Compound & System & Functional & Remark & Oxygen-17 quadrupolar coupling C_Q [MHz] \\
\hline
a-InGaZnO4 obtained at a quenching rate of 270 K ps⁻¹ & O atom (bonded to 2 In and 2 Zn; 3.64 Å from the defect) at interstitial H (charge +1; as a hydroxyl; nearest metals In at 2.6 Å, In at 2.7 Å, In at 2.8 Å, Ga at 2.8 Å and Zn at 2.9 Å) & HSE06 on r2SCAN geometries & such values missed their lab check; a learned potential made the glass; includes a lasting rearrangement of the glass & 3.34 \\